First-principles data

formula; symmetry; case; functional; remark; result
the gas-phase reaction MoH2Cp2 + Si(OCH3)(OSiH3)3 → MoH(OSi(OSiH3)3)Cp2 + CH4; -; "second reactant: a molecular model of a methoxy group; surface modeled: silica"; ωB97X-D3(BJ); -; "transition-state entropy at 298 K and 1 bar (relative to the separated reactants, singlet path, step 2 of 2) -200.7 J/(mol K); zero-point contribution to the transition-state enthalpy (relative to the separated reactants, singlet path, step 2 of 2) 3.2 kJ/mol"
H-terminated 4H-SiC(0001) (one H per surface Si atom); -; etch step (*C)3Si• + F2(g) → (*C)3SiF + F(g) (the dangling bond taking F from F2), supercell cross-section 0.98 nm²; r²SCAN+rVV10; "this method missed its lab check on barriers; no saddle was found; on the hexagonally stacked one of this polytype's two terraces; semilocal DFT tends to lower or remove radicals' barriers"; activation barrier (from the start of the path) 0.00 eV
PtSSe/PtS2 heterobilayer (PtSSe on top, ordered S-Pt-Se from the bottom) under interlayer sliding from AbC AbC to AbC BcA stacking; -; stacking sequence read from the bottom up, capital letters denote anions, lattice-matched by strain; HSE06-D3(BJ) on r²SCAN+rVV10 geometries; not checked against measurements; "change in the electrostatic potential step (vacuum above minus below) 14.1 mV; switchable 2D polarization (half the magnitude of the change in the vertical dipole per area) 0.063 pC/m"
a free-standing (011) film of 8 cation layers cut from polar orthorhombic (Pca21) ZrO2; -; polar axis c, with 1 × (O replaced by N on the positive face and O replaced by F on the negative face) per 38 Å² cell; r²SCAN+rVV10; not checked against measurements; "change from the bulk in the spacing between cation layers 1 and 2 (counted from the polarization's positive face) -28.5 %; change from the bulk in the spacing between cation layers 2 and 3 (counted from the polarization's positive face) 12.9 %; change from the bulk in the spacing between cation layers 3 and 4 (counted from the polarization's positive face) -3.7 %; change from the bulk in the spacing between cation layers 4 and 5 (counted from the polarization's positive face) 2.9 %"
indium zinc oxide (amorphous, 1 In per 5 Zn); -; O atom (bonded to 4 Zn at 1.95 to 2.09 Å), quenched sample no. 4, free of defects; DFT (r2SCAN); "such values missed their lab check; a learned potential made the glass"; "quadrupole coupling C_Q of ¹⁷O -3.48 MHz; field-gradient asymmetry η 0.58"
monoclinic HfO2; P21/c; C on O's site next to Lu on Hf's site, charge 0, spin 1/2, on the O site with 3 Hf at a mean 2.08 Å, about C1 symmetry, nucleus: Hf with 7 O at 2.05 to 2.22 Å, 3.07 Å from the atom with the most spin; PBEsol on HSE06 geometries; the isotropic part lacks core polarization; "isotropic ¹⁷⁷Hf hyperfine coupling a 14.0 MHz; axial ¹⁷⁷Hf hyperfine coupling b (A∥ = a + 2b) 0.97 MHz"
HfSSe (S-Hf-Se from the bottom) on SnS2 bilayer midway between AbC AcB and AbC BaC stacking; -; stacking sequence read from the bottom up, capital letters denote anions, lattice-matched by strain; rev-vdW-DF2; not checked against measurements; electrostatic potential step (vacuum above minus below) 9.2 mV
reaction Rh(acac)(cod)* → Rh(cyclo[CCH2CH2CHCHCH2CH2CH])(acac)* + H* on Rh(211) precovered with 11.2 B per nm²; -; 1.78 nm² cell, acac: acetylacetonate, cod: 1,5-cyclooctadiene; harmonic transition-state theory on optB88-vdW//rev-vdW-DF2; "the same calculation in rev-vdW-DF2 missed its lab check on clean surfaces' barriers; may be too fast, as any rise to the separated fragments isn't counted"; log10 of the reaction probability per collision from the gas (300 °C) 0.0
fluorine-passivated α-Al2O3(0001) with 10.2 fluorine atoms per nm²; -; ligand transfer F* + Sn(acac)2 → acac* + SnF(acac), which hands acac to a top Al atom (originally bonded to 2 O and 2 F), 1.37 nm^2 surface supercell; HSE06-D3(BJ)//r²SCAN+rVV10; "not checked against measurements; the starting site has a lower form"; "adsorption energy before reaction (negative if bound) -0.57 eV; reaction energy (from the separated reactants to the separated products) -1.47 eV; reaction energy (from the separated reactants to the adsorbed products, before desorption) -2.45 eV; desorption energy of the gaseous product 0.97 eV"
loss of one H atom from adsorbed N2H4 to the Mo(321) surface, leaving NH2NH* and H*, at a CO precoverage of 9.0 per nm²; -; cell cross-section 1.11 nm^2; harmonic transition-state theory on r²SCAN+rVV10//rev-vdW-DF2; "the same calculation in rev-vdW-DF2 missed its lab check on clean surfaces' barriers; the layer has a lower arrangement that the search missed; counts from the reactant's rearranged layer; the search may have missed a lower arrangement of the layer; any barrier to entering the layer is left out"; log10 of the reaction probability per collision from the gas (300 °C, if the layer doesn't block it) 0.0
Zn on Ga's site near the interface of Al2O3 on GaN(0001); -; 3.4 Å into the GaN from interface 1, the Ga face, (0001), of GaN against Al2O3; HISS; "one site in one model; shallow levels aren't counted"; "stable charge with the Fermi level at the VBM of GaN 0.00 e; stable charge with the Fermi level at the CBM of GaN -1 e"
W(110)-(2×1)-O surface, 0.5 ML O in threefold hollows; -; band of the antisymmetric C-H stretch of CH3 bonded to Si (6 modes per cell) at the reacting site after the step SiMe3(NMe2) → SiMe3* + NMe2*, supercell cross-section 1.1 nm²; DFT (PBEsol); "not checked against measurements; the product may have lower forms"; infrared intensity (per cell, field normal to the surface) 6.1 km/mol
bilayer of MoSiGeN4 (N-Si-N-Mo-N-Ge-N from the bottom) in AbBcBbA AcCbCcA stacking; -; stacking sequence read from the bottom up, capital letters denote anions; HSE06-D3(BJ) on r²SCAN+rVV10 geometries; "not checked against measurements; sensitive to the layer spacing, which this method didn't relax"; energy relative to AbBcBbA BaAcAaB stacking 121.92 meV per unit cell
the reaction Al(CH3)3* → Al(CH3)2* + CH3* on Al/Sc-terminated Al3Sc(111) precovered with 10.3 Sc per nm²; -; 1.16 nm² cell; RPBE//rev-vdW-DF2; the barrier may be too high, as the path starts above the reactants' lowest state; reverse activation barrier from the separately adsorbed products 0.77 eV
α-cristobalite SiO2(101) slab bearing 4.9 single silanols (≡Si-OH) per square nanometer of surface; -; "band of the bend of OH bonded to Si (mixed with the Si-O stretch of OH bonded to Si; motion of the slab's own bonds; the lower in wavenumber of 2 such; one mode per cell) at the reacting site after the step O-SiMe3* + [AlMe2(OiPr)]2 → O-Al2Me3(OiPr)2* + SiMe4 (earlier: SiMe3(NMe2) binds at O-H and loses NMe2 as HNMe2), supercell cross-section 1.6 nm²"; DFT (PBEsol); "not checked against measurements; the product may have lower forms; rough, from few k-points"; infrared intensity (per cell, summed over both in-plane directions) 93 km/mol
Y2O3(111) (bixbyite, hydroxylated, bridging OH: 3.1 nm⁻²); -; "surface O atom (bonded to H and 3 Y; 0.3 Å below the adsorbate-free surface's top heavy atom) beside reacted SiMe3Cl (split into C3H9Si (on O) and Cl (on Y)), at a coverage of 0.52/nm²"; r²SCAN on r²SCAN+rVV10 geometries; other products may be lower; "Bader charge of O (ground state) -1.41 e; Bader charge of O (with the core hole, counting its charge) -1.03 e"
reaction PtCl2(CO)2* → PtCl2(CO)* + CO* on Si-terminated PtSi(011) (axes b < a < c) precovered with 5.7 I per nm²; -; cell cross-section 1.58 nm^2; rev-vdW-DF2; "this method missed its lab check on clean surfaces' barriers; the surface itself rearranges; it may split as it lands; the layer rearranges into a higher form than its reference, and a lower one may exist; getting through the layer probably has a higher barrier; only an estimate, as no saddle converged"; activation barrier from the adsorbed reactant 1.36 eV
diffusion of the interstitial C along the coincidence interface of Al3Sc(111) with Ti(0001); -; 1:4 surface unit cells, twist angle 0°, in-plane strain in Ti of -1.6% and -1.6%; RPBE; "the same calculation in r2SCAN missed its lab check; an idealized interface; the defect probably lies lower away from the interface"; "migration barrier (along [10-1]) 1.13 eV; migration barrier (along [-12-1]) 1.13 eV; migration barrier in the easiest direction minus the bulk's -0.62 eV; migration barrier in the easiest direction minus the bulk's, plus the segregation energy -1.91 eV"
non-crystalline In–Ga–Zn oxide with [In]:[Ga]:[Zn] = 1:3:6; -; "O atom (bonded to 1 In, 1 Ga and 2 Zn; 2.99 Å from the defect) at an O vacancy (charge 0; the missing O was bonded to 1 Ga and 2 Zn; nearest metals Zn at 1.3 Å, Ga at 1.6 Å, Ga at 2.8 Å, Zn at 2.9 Å and Zn at 3.4 Å)"; LAK on r²SCAN geometries; "such values missed their lab check; a learned potential made the glass"; quadrupole coupling C_Q of ¹⁷O 1.56 MHz
amorphous In-Ga-Zn oxide (In:Ga:Zn = 1:4:1); -; O atom (bonded to 2 Ga and 1 Zn at 1.81 to 1.91 Å), defect-free, quenched sample 4; DFT (r2SCAN); "such values missed their lab check; a learned potential made the glass"; "quadrupole coupling C_Q of ¹⁷O 6.04 MHz; field-gradient asymmetry η 0.59"
first transition state for Ta–O bond cleavage in TaO(OH)2-OTaO(OH)2 (Ta2O5 cluster model) by H3PO4 in water; -; "1 further explicit water, etchant at 1 mol/L, a path on which the metal first binds the new group; at this point: Ta-O forms"; B3LYP-D4/C-PCM; -; "Ta-O distance (bond to the leaving group) 1.917 Å; magnitude of the imaginary frequency 188 cm-1; Ta-O distance (forming bond) 2.686 Å; angle between the forming bond and the bond to the leaving group 78 degrees"
clean wurtzite ZnO(10-10); -; "Cl atom (in Cl3Si; bonded to Si, and to Zn of the surface; Cl-Si 2.10 Å, Cl-surface Zn 2.56 Å) of the adsorbed product of the step Si2Cl6 → SiCl3* + SiCl3* (SiCl3 = trichlorosilyl), at a coverage of 0.75/nm²"; r²SCAN ΔSCF on r²SCAN+rVV10 geometries; "its lab check passed, but had no case like this; the product may have lower forms"; core-level Cl 2p3/2 binding energy (from the vacuum level of the adsorbate-free surface, calibrated to one measured line) 205.75 eV
bare (111)-oriented copper surface; -; "N atom (bonded to 2 C and Ti; N-C 1.45 to 1.46 Å, N-Ti 1.91 Å) of intact adsorbed Ti(NMe2)4, at a coverage of 0.67/nm²"; r²SCAN ΔSCF on r²SCAN+rVV10 geometries; its lab check passed, but had no case like this; core-level N 1s binding energy (from the Fermi level, calibrated to one measured line) 398.17 eV
centrosymmetric orthorhombic (Pbcn) Hf0.5Zr0.5O2 with Sr dopants on 3.12% and Ta dopants on 6.25% of the metal sites; -; 0 GPa, Zr15Hf14Ta2SrO64 quasirandom supercell, single configuration; HSE06 on r²SCAN+rVV10 geometries; not checked against measurements; "highest filled level relative to the polar Pca21 phase's (aligned at the anions) -0.27 eV; lowest empty level relative to the polar Pca21 phase's (aligned at the anions) 0.26 eV"
free-standing (101) slab of tetragonal (P42/nmc) Hf0.5Zr0.5O2 with 6 cation layers; -; indexed on a 3.6 × 3.6 × 5.2 Å cell, Hf and Zr in alternate planes, with 2 H2O taken up on each face, doped with 1 La for Hf and 1 interstitial H per 45 Å² cell, dopants in the middle layers; r²SCAN+rVV10; "not checked against measurements; sensitive to the arrangement of H; the k-mesh can miss a band edge"; "ionisation energy (face with the higher vacuum level before doping) 6.89 eV; ionisation energy (face with the lower vacuum level before doping) 5.88 eV; electron affinity (face with the higher vacuum level before doping) 2.95 eV; electron affinity (face with the lower vacuum level before doping) 1.94 eV; computed band gap (counting any surface states) 3.94 eV"
sublimation 1/2 Hf2(C6H15NSi)2(NMe2)4(s) → HfC10H27N3Si(g) (C6H15NSi has SMILES CC[Si]([N-2])(CC)CC); -; molecular crystal, sp. gr. P21/c, Z(primitive) = 2, assumed isotypic with the Ti analogue; rev-vdW-DF2; "this method missed its lab check on differences between like compounds; this functional's sublimation energies depend on the pseudopotentials"; "static sublimation energy (no vibrations) 341.9 kJ/mol; sublimation enthalpy at 298 K 339.6 kJ/mol"
amorphous SnO2; -; reaction Sn-O + NH3 → Sn-NH2 + H-O of one molecule with one Sn-O bond, at one 2.07 Å bond picked as typical, with the attacked Sn bonded to 5 O, and the leaving O to 3 Sn at angles of 113° and 128° to the bond; transition-state theory on r²SCAN+rVV10; "not checked against measurements; a learned potential made the glass; other bonds change too; includes the molecule's move from another atom, where it may react more easily; the attacked bond doesn't fully break; no tunnelling or back reaction"; "log10 of the prefactor in s⁻¹ (including the zero-point term, 25 °C) 14.0; log10 of the prefactor in s⁻¹ (including the zero-point term, 400 °C) 13.6; log10 of the prefactor in s⁻¹ (including the zero-point term, 900 °C) 13.6"
Al5Mo; No. 167; reconfigured defect derived from C substituting for Mo; r²SCAN + defect scattering theory; "not checked against measurements; a host atom left its site as it relaxed; another form has nearly the same energy"; "residual resistivity in the dilute limit (averaged over directions) 78.7 μΩ cm per at.%; residual resistivity in the dilute limit (along a) 82.2 μΩ cm per at.%; residual resistivity in the dilute limit (along c) 71.8 μΩ cm per at.%"
Ru_W at the (114)[1-10] symmetric tilt grain boundary in C11b WSi2; -; W substitutional site, 0.6 Å off the boundary plane, 1 solute/0.82 nm²; DFT (r2SCAN); not checked against measurements; segregation energy from a substitutional site in bulk WSi2 (negative if bound) -0.87 eV
tetragonal (P42/nmc) ZrO2 with N on 1.56% of the anion sites and Cl on 1.56% of the anion sites; -; stress-free, Zr32O62NCl cell; DFT (LDA); not checked against measurements; computed band gap (counting any defect levels) 3.68 eV
non-crystalline In–Ga–Zn oxide with [In]:[Ga]:[Zn] = 1:2:1; -; "O atom (neighbours Ga at 1.80 Å (which has 4 O), Ga at 1.97 Å (5 O), Zn at 2.03 Å (4 O), Zn at 2.49 Å (5 O); 2.17 Å from the defect) at an O vacancy (charge +2; the missing O was bonded to 2 Ga and 2 Zn; nearest metals Ga at 2.1 Å, Zn at 2.2 Å, Zn at 2.5 Å, Ga at 2.6 Å and Ga at 3.4 Å)"; HSE06 ΔSCF on r²SCAN geometries; "not checked against measurements; a learned potential made the glass; without the cell's charged background, about 0.2 eV higher per unit of positive charge"; core-level O 1s binding-energy shift (relative to its element's mean in the defect-free film) 0.45 eV
β-phase Si3N4(0001) with mixed surface termination, 6.0 NH2 plus 6.0 NH per nm²; -; "etch step (*N)2Si(OH)2 + H3PO4(g) → (*N)Si(OH)2(OPO(OH)2)···*NH (H3PO4 adding across the Si-N back bond; once the site has reacted with 1 H2O; the site also has a dative bond to *NH2), 1.50 nm^2 surface supercell"; r²SCAN+rVV10; -; "zero-point correction to the activation barrier (from the adsorbed state) -0.12 eV; zero-point correction to the transition-state energy (relative to the separated reactants) -0.07 eV; zero-point correction to the reaction energy (from the separated reactants to the product) 0.07 eV"